With r²SCAN, we obtain for ZrO2 in C2/m, #12 (with the lattice vectors of TiO2) (remark: doubtful: a control may not isolate what it is meant to, or may not be quite as described) a hole effective mass mh* harmonically averaged over directions of 3.606 m_0.

Calculations on GeSi2N4 in Pm, #6 ((001) biaxial strain, ε = -0.8%) with PBE yield a hole effective mass mh* harmonically averaged over directions of 1.245 m_0, a strain energy Es of 1.906 meV per atom and an average in-plane stress (tensile positive) of -3.273 GPa.

With PBE, we obtain for Ba3SrO4 in Pm-3m, #221 (uniaxial ε_[001] = +4.5%, ε⊥ = 0) a hole effective mass mh* harmonically averaged over directions of 0.993 m_0 and a uniaxial stress (tension positive) of 4.191 GPa.

Calculations on P4S5 in P21/m (-0.75% uniaxial strain along [001]) with r²SCAN+D3(BJ) (remark: doubtful) yield a hole effective mass mh* harmonically averaged over directions of 1.423 m_0.